## monoclinic Li3Co2AuO6 in C2/m
SevenNet-0 (machine-learned potential) results
remark: doubtful: it relaxed to a cell whose proportions differ from the given one's by over 8%; without LO-TO splitting
top optical phonon: 574 cm-1